Simulation summary

| crystal | symmetry | case | method | remark | result | experimental value |
|---|---|---|---|---|---|---|
| HgZnTe2 | P3m1 | (11-20) surface, 9.0 Å film | GGA-PBE | - | γ_surf 0.10 J/m² | - |
| zincblende aluminum arsenide (110) | - | 14.2 Å film | GGA-PBE | - | mean NN distance 2.466 Å; film thickness (nucleus to nucleus) 12.62 Å; smallest interatomic separation 2.444 Å | - |
| W3S5Te | Cm | nanosheet, 2 layers | PET-OMat-S+D3(BJ) (machine-learned potential) | - | cleavage energy E_cl 0.53 J/m² | - |
| MgZnO2 | P-4m2 | - | DFT-LDA | - | lattice parameter a 3.215 Å; lattice parameter c 4.430 Å | - |
| ZrTiO4 | C2 | (100) surface, 4.9 Å film | GGA-PBE | - | VBM depth below vacuum 8.00 eV | - |
| Nb5C2N3 | Cm | neutral C interstitial, 30-atom cell | r2SCAN+D3(BJ) | - | electronic DOS in a window of about ±0.4 eV centered on the Fermi energy 0.258 states/eV per atom | - |
| Pb3SSeTe | P3m1 | - | GGA-PBEsol | - | E_form -0.48 eV/atom | - |
| Zr2NbN3 | P-3m1 | (10-10) surface, 5.6 Å film | GGA-PBEsol | doubtful: it includes the strain energy of another functional's geometry | γ_surf 2.74 J/m² | - |
| iron (Fe) | I4/mmm | - | GGA-PBE | - | electronic DOS in a window of about ±0.4 eV centered on the Fermi energy 1.272 states/eV per atom; largest single-site spin moment (m_max) 1.585 Bohr magnetons | Fe (γ (fcc)): ordered moment 0.7 μB (for Fe, precipitates in fcc copper, 1.5-4.6 K, neutron diffraction) |
| B1 lanthanum antimonide (001) | - | 9.8 Å film | r2SCAN+D4 | doubtful | electronic DOS in a window of about ±0.2 eV centered on the Fermi energy 0.046 states/eV per atom | - |
| Ag3Cl2F | I4/mmm | - | GGA-PBE | - | E_form -0.71 eV/atom | - |
| hafnium (Hf) | P6/mmm | (0001)-oriented surface, 16.2 Å film | GGA-PBE | - | electronic DOS in a window of about ±0.2 eV centered on the Fermi energy 0.730 states/eV per atom | - |
| BeGeP2 | I-42d | Li substituting for Be, 1 in 8 | GGA-PBEsol | - | lattice parameter a 5.184 Å; lattice parameter c 10.51 Å; average distance from the impurity site to the 4 nearest atoms 2.313 Å; relative change in volume per atom 1.458 % | - |
| Ge3Si3N8 | Imm2 | neutral nitrogen interstitial (N_i), 28-atom cell | GGA-PBEsol | - | calculated E_LUMO − E_HOMO 0.000 eV | - |
| HZO (HfZrO4) | Pc | (010)-oriented surface, 15.0 Å film | DFT-LDA | - | VBM depth below vacuum 7.39 eV | - |
| 4H-germanium | - | neutral interstitial copper (Cu_i), 32-atom cell | GGA-PBEsol | - | calculated E_LUMO − E_HOMO 0.000 eV | - |
| In2AlP3 | I-4m2 | (100) surface, 6.1 Å film | DFT-LDA | - | electron affinity (EA) 5.07 eV | - |
| Nb2MoN3 | P-6m2 | boron substitutional on nitrogen (B_N) (next to 3 Mo and 3 Nb), 1 in 12 | LAK | - | electronic DOS in a window of about ±0.4 eV centered on the Fermi energy 0.162 states/eV per atom | - |
| Si5C3 (010) | Cm | 8.0 Å film | GGA-PBEsol | doubtful: the cells may differ in a second way, such as a distortion that only some of them made, so their differences needn't come from the stated change | electron work function 4.61 eV | - |
| W3Ge2Si4 | Fmm2 | neutral vacancy on the silicon sublattice (V_Si) (next to 5 Si and 5 W), 27-atom cell | rSCAN | - | electronic DOS in a window of about ±0.4 eV centered on the Fermi energy 0.323 states/eV per atom | - |
| GaAl3P2As2 | Pm | tin substitutional on gallium (Sn_Ga), 1 in 4 | DFT-LDA | doubtful: it includes the strain energy of another functional's geometry | substitution energy 1.37 eV | - |
| FeCoNi | Imm2 | (010) surface, 8.8 Å film | GGA-PBEsol | - | mean NN distance 2.434 Å; film thickness (nucleus to nucleus) 6.989 Å; smallest interatomic separation 2.416 Å | - |
| MgZrN2 (11-20) | R-3m | 9.7 Å film | rVV10 | - | calculated bandgap energy 1.37 eV | - |
| hcp gold (0001) | - | 21.9 Å film | GGA-PBE | doubtful: it includes the strain energy of another functional's geometry | γ_surf 0.66 J/m² | Au (fcc, Fm-3m): mean surface energy 1.4 J/m² |
| alpha-tin monoxide | - | nanosheet, 3 layers | DFT-LDA | - | cleavage energy E_cl 0.49 J/m² | - |
| Al3PAs2 | Cm | - | GGA-PBE | - | lattice parameter a 6.921 Å; b 12.00 Å; lattice parameter c 3.998 Å; density 3.206 g/cc; mean NN distance 2.419 Å; mean P–neighbor distance (4 nearest neighbors) 2.398 Å | - |
| In2Al5GaAs8 | Imm2 | - | PET-OMat-S (machine-learned potential) | - | E_form -0.38 eV/atom | - |
| SnCuO2 | Pm | neutral vacancy on the copper sublattice (V_Cu) (site 2 of 3), 24-atom cell | WC | doubtful: the average over energy may be far from the value at the Fermi level itself, and can even change the other way | electronic DOS in a window of about ±0.4 eV centered on the Fermi energy 0.414 states/eV per atom | - |
| C11b TaNi2 | - | titanium substitutional on tantalum (Ti_Ta), 20% Ti | GGA-PBEsol | - | electronic DOS in a window of about ±0.4 eV centered on the Fermi energy 0.485 states/eV per atom | - |
| Cd3S2Se | Cm | neutral Cd vacancy (site 5 of 6), 36-atom cell, from the pure elements | PW91 | doubtful: it includes the strain energy of another functional's geometry | E_form 3.39 eV | - |
| GaAlSb2 | P3m1 | (11-20) surface, 11.0 Å film | BLYP+D3 | - | γ_surf 0.60 J/m² | - |
| Hf2TiN2 | P2/m | - | GGA-PBE | - | E_form -1.59 eV/atom | - |